Computed values

Compound; System; Method; Remark; Result
hydrolytic cleavage of the germanium–silicon bond of the SiGe model compound GeH2(SiH3)-SiH3 by H2O in an aqueous medium; 6 further explicit waters, in pure water, direct path with no adduct; LC-ωPBE-D3(BJ)/SMD//B3LYP-D4; "this method missed its lab check; no saddle was found, so a constrained structure stands in for it"; Gibbs energy of the first transition state relative to the separated reactants (Ge-O forms, Ge-Si breaks and 2 H transfers, 25 °C) 198.9 kJ/mol
aqueous-phase reaction of HF, aided by H3O⁺, with the silicon nitride model compound Si(NH2)F2-NH2 to break the Si–N bond; 3 further explicit waters, etchant at 1 mol/L, its parts already together, associative path; DLPNO-CCSD(T)/CBS//B3LYP-D4 plus ωB97M-V/SMD solvation; this method missed its lab check; Gibbs free energy of the first transition state (Si-F bond formation and H transfer) relative to the separated reactants at 25 °C 10.4 kJ mol⁻¹
the aqueous oxidation of the Si-C bond of Si(OH)F2-CH2SiH3 (a cluster model of SiC or SiCO) by H2SO5; 3 further explicit waters, etchant at 1 mol/L, its parts already together, multistep oxidation; LC-ωPBE-D3(BJ)/SMD//B3LYP-D4; "this method missed its lab check; in ωB97M-V/SMD it lies below a neighboring minimum, so is no barrier from that side"; Gibbs free energy of the first transition state (Si-O bond formation and H transfer) relative to the separated reactants at 25 °C 63.7 kJ mol⁻¹
silicon–hydrogen bond cleavage by the OH⁻ ion in water for silicon modeled as a Si(SiH3)2(OH)-H cluster; 3 further explicit waters, etchant at 1 mol/L, associative path; ωB97M-V/C-PCM//B3LYP-D4; "this method missed its lab check; no saddle was found, so a constrained structure stands in for it"; "first transition-state free energy referenced to the reactants at infinite separation (silicon–oxygen bond formation, 25 °C) 29.2 kJ mol⁻¹; free energy of the second transition state (Si–H bond breaking) relative to the isolated reactants at 25 °C 31.3 kJ mol⁻¹"
the aqueous cleavage of the Si-N bond of Si(NHSiH3)(NH2)2-NH2 (a cluster model of silicon nitride) by acid hydrolysis with H3O⁺; 3 further explicit waters, etchant at 1 mol/L, associative path; r2SCAN-D4/SMD//B3LYP-D4; this method missed its lab check; "first transition-state free energy referenced to the reactants at infinite separation (silicon–oxygen bond formation, 25 °C) -8.2 kJ mol⁻¹; Gibbs energy change from the separated reactants to the first intermediate (adduct) at 25 °C -24.5 kJ mol⁻¹; relative Gibbs energy of the adduct INT2 (25 °C, separated reactants as zero) -15.9 kJ mol⁻¹; relative free energy ΔG of the adduct INT3 at 25 °C with the separated reactants as reference -12.7 kJ mol⁻¹; G_rel of the 4th intermediate (adduct, 25 °C, separated reactants as reference) -80.3 kJ mol⁻¹"
the aqueous cleavage of the Ge-H bond of GeH2(SiH3)-H (a cluster model of SiGe) by OH⁻ with N(CH3)4⁺; 3 further explicit waters, etchant at 1 mol/L, its parts already together, direct path with no adduct; PBE0-D3(BJ)/SMD//B3LYP-D4; "this method missed its lab check; no saddle was found, so a constrained structure stands in for it"; Gibbs energy at 25 °C of transition state 1 (Ge–O formation with Ge–H scission) with respect to the infinitely separated reactants 118.7 kJ mol⁻¹
Si–Si cleavage step in silicon wet etching by aqueous HF2⁻ with NH4⁺ (cluster model Si(SiH3)2F-SiH3); 3 further explicit waters, etchant at 1 mol/L, its parts already together, associative path; ωB97M-V/C-PCM//B3LYP-D4; "this method missed its lab check; no saddle was found, so a constrained structure stands in for it"; Gibbs free energy of the first transition state (Si-F bond formation and H transfer) relative to the separated reactants at 25 °C 57.0 kJ mol⁻¹
OH⁻-induced splitting of GeH2(SiH3)-SiH3 (SiGe model cluster) at its Ge–Si bond under aqueous conditions; 6 further explicit waters, etchant at 1 mol/L, direct path with no adduct; r2SCAN-D4/SMD//B3LYP-D4; "this method missed its lab check; no saddle was found, so a constrained structure stands in for it"; Gibbs energy at 25 °C of transition state 1 (Ge–O formation with Ge–Si scission) with respect to the infinitely separated reactants 127.7 kJ mol⁻¹
the aqueous cleavage of the Ge-Ge bond of GeH2(GeH3)-GeH3 (a cluster model of germanium) by F⁻; 4 further explicit waters, etchant at 1 mol/L, direct path with no adduct; r2SCAN-D4/SMD//B3LYP-D4; "this method missed its lab check; no saddle was found, so a constrained structure stands in for it"; "Gibbs free energy of the first transition state (Ge-F bond formation and Ge-Ge bond cleavage) relative to the separated reactants at 25 °C 143.7 kJ mol⁻¹; ΔG of TS2 vs. separated reactants (Ge–O formation, 25 °C) 140.8 kJ mol⁻¹"
aqueous oxidation of the Si-Sb bond of SiF3-SbH2 (a cluster model of antimony-doped silicon) by HO2⁻; 3 further explicit waters, etchant at 1 mol/L, multistep oxidation; ωB97M-V/SMD//B3LYP-D4; "this method missed its lab check; no saddle was found, so a constrained structure stands in for it"; first transition-state free energy referenced to the reactants at infinite separation (silicon–oxygen bond formation, 25 °C) 19.1 kJ mol⁻¹
Ge(SiH3)(OH)2-SiH3 + H2O2 reaction in water (Ge–Si bond oxidation, cluster model of SiGe); 6 further explicit waters, etchant at 1 mol/L, multistep oxidation; ωB97M-V/SMD//B3LYP-D4; "this method missed its lab check; in ωB97M-V/SMD it lies below a neighboring minimum, so is no barrier from that side"; "Gibbs activation energy ΔG‡ of TS1 measured from the separate reactants (2 H transfers with formation of the Si-O bond, 25 °C) 76.6 kJ mol⁻¹; G(TS2) − G(separated reactants) for H transfer at 25 °C 78.2 kJ mol⁻¹"
aqueous Sc(OH)2(H2O)-NHSc(OH)2(H2O) + HF reaction (Sc–N cleavage, ScN cluster model); 3 further explicit waters, etchant at 1 mol/L, a path on which the metal first binds the new group; r2SCAN-D4/SMD//B3LYP-D4; "this method missed its lab check; includes the metal's uptake of water; the metal may hold too few waters; forms with a further bridge, which can be much lower, were left out"; "first transition-state free energy referenced to the reactants at infinite separation (scandium–fluorine bond formation, 25 °C) -62.6 kJ mol⁻¹; ΔG‡ of the second TS (Sc–N scission with H transfer, 25 °C) measured from the separated reactants -74.5 kJ mol⁻¹; Gibbs free energy change from the separated reactants to the product complex at 25 °C -176.3 kJ mol⁻¹"
aqueous Si(GeH3)(SiH3)(OH)-GeH3 + HF reaction (Si–Ge cleavage, SiGe cluster model); 3 further explicit waters, etchant at 1 mol/L, associative path; PBE0-D3(BJ)/SMD//B3LYP-D4; "this method missed its lab check; in ωB97M-V/SMD it lies below a neighboring minimum, so is no barrier from that side"; Gibbs activation energy ΔG‡ of TS1 measured from the separate reactants (2 H transfers with formation of the Si-F bond, 25 °C) 57.6 kJ mol⁻¹
aqueous Si–H oxidation of SiF3-H with ClO⁻ as the oxidizing agent; 3 further explicit waters, etchant at 1 mol/L, multistep oxidation; LC-ωPBE-D3(BJ)/SMD//B3LYP-D4; "this method missed its lab check; no saddle was found, so a constrained structure stands in for it"; first transition-state free energy referenced to the reactants at infinite separation (silicon–oxygen bond formation, 25 °C) 31.7 kJ mol⁻¹
aqueous SiF3-C(SiH3)3 + HF2⁻ reaction (Si-C bond broken, SiC or SiCO cluster model); 3 further explicit waters, etchant at 1 mol/L, associative path; LC-ωPBE-D3(BJ)/SMD//B3LYP-D4; "this method missed its lab check; no saddle was found, so a constrained structure stands in for it"; "first transition-state free energy referenced to the reactants at infinite separation (silicon–fluorine bond formation, 25 °C) 41.3 kJ mol⁻¹; Gibbs energy of the third transition state relative to the separated reactants (Si-C breaks, 25 °C) 100.8 kJ/mol"
aqueous H2O2 oxidizing the Si-Si bond of the silicon model cluster SiH3-SiH3; 4 further explicit waters, etchant at 1 mol/L, multistep oxidation; ωB97M-V/C-PCM//B3LYP-D4; "this method missed its lab check; in ωB97M-V/SMD it lies below a neighboring minimum, so is no barrier from that side"; Gibbs activation energy ΔG‡ of TS1 measured from the separate reactants (2 H transfers with formation of the Si-O bond, 25 °C) 96.2 kJ mol⁻¹
hydrolysis of the Si–C bond in Si(OH)3-CH2Si(OH)3 (a cluster model of SiC or SiCO) by water in aqueous solution; 3 further explicit waters, in pure water, associative path; r2SCAN-D4/SMD//B3LYP-D4; "this method missed its lab check; in ωB97M-V/SMD it lies below a neighboring minimum, so is no barrier from that side"; Gibbs activation energy ΔG‡ of TS1 measured from the separate reactants (2 H transfers with formation of the Si-O bond, 25 °C) 78.4 kJ mol⁻¹
aq. HO2⁻ oxidation of Si(GeH3)2F-GeH3 (Si-Ge bond, cluster model for SiGe); 3 further explicit waters, etchant at 1 mol/L, multistep oxidation; LC-ωPBE-D3(BJ)/SMD//B3LYP-D4; "this method missed its lab check; no saddle was found, so a constrained structure stands in for it; a structure keeps a stray imaginary mode"; first transition-state free energy referenced to the reactants at infinite separation (silicon–oxygen bond formation, 25 °C) 26.8 kJ mol⁻¹
the aqueous cleavage of the Si-H bond of Si(OH)3-H by acid hydrolysis with H3O⁺; 3 further explicit waters, etchant at 1 mol/L, associative path; ωB97M-V/C-PCM//B3LYP-D4; "this method missed its lab check; in ωB97M-V/SMD it lies below a neighboring minimum, so is no barrier from that side; probably too high, as the hydronium must stay beside the bond"; Gibbs free energy of the first transition state (Si-O bond formation and H transfer) relative to the separated reactants at 25 °C 62.5 kJ mol⁻¹
oxidation of the Si-H bond of SiH2(GeH3)-H (SiGe cluster model) by peracetic acid(aq) with HF(aq); 3 further explicit waters, etchant at 1 mol/L, its parts already together, multistep oxidation; LC-ωPBE-D3(BJ)/SMD//B3LYP-D4; "this method missed its lab check; no saddle was found, so a constrained structure stands in for it; in ωB97M-V/SMD it lies below a neighboring minimum, so is no barrier from that side"; Gibbs free energy of the first transition state (Si-O bond formation and H transfer) relative to the separated reactants at 25 °C 103.5 kJ mol⁻¹
GeH2(SiH3)-SiH3 + H2O2 reaction in water (Ge–Si bond oxidation, cluster model of SiGe); 4 further explicit waters, etchant at 1 mol/L, multistep oxidation; LC-ωPBE-D3(BJ)/SMD//B3LYP-D4; "this method missed its lab check; no saddle was found, so a constrained structure stands in for it"; first transition-state free energy referenced to the reactants at infinite separation (silicon–oxygen bond formation, 25 °C) 106.2 kJ mol⁻¹
the aqueous cleavage of the Al-N bond of Al(OH)2(H2O)-NHAl(OH)2(H2O) (a cluster model of AlN) by HF2⁻ with NH4⁺; 3 further explicit waters, etchant at 1 mol/L, its parts already together, a path on which the metal first binds the new group; LC-ωPBE-D3(BJ)/SMD//B3LYP-D4; "this method missed its lab check; includes the metal's uptake of water; the metal may hold too few waters; forms with a further bridge, which can be much lower, were left out"; "first transition-state free energy referenced to the reactants at infinite separation (aluminum–fluorine bond formation, 25 °C) 1.0 kJ mol⁻¹; ΔG of the first intermediate (bond unbroken, new non-aqua ligand on the metal) vs. separated reactants at 25 °C -39.8 kJ mol⁻¹; ΔG of TS2 vs. separated reactants (Al–F formation, 25 °C) -14.3 kJ mol⁻¹; free energy of intermediate 2, with the bond unbroken and a new non-aqua ligand on the metal centre, relative to the isolated reactants at 25 °C -61.0 kJ mol⁻¹"
cluster-model (Si10, H-capped, (111)-like) corner SiF-Si bond under oxidation by HO2⁻ in aqueous solution; 3 further explicit waters, etchant at 1 mol/L, multistep oxidation; ωB97M-V/SMD//B3LYP-D4; "this method missed its lab check; no saddle was found, so a constrained structure stands in for it"; first transition-state free energy referenced to the reactants at infinite separation (silicon–oxygen bond formation, 25 °C) 35.8 kJ mol⁻¹
aqueous-phase Si–H hydrolysis by H2O in the SiH(SiH3)(OH)-H cluster model of Si; 3 further explicit waters, in pure water, associative path; PBE0-D3(BJ)/SMD//B3LYP-D4; "this method missed its lab check; in ωB97M-V/SMD it lies below a neighboring minimum, so is no barrier from that side"; Gibbs activation energy ΔG‡ of TS1 measured from the separate reactants (2 H transfers with formation of the Si-O bond, 25 °C) 79.4 kJ mol⁻¹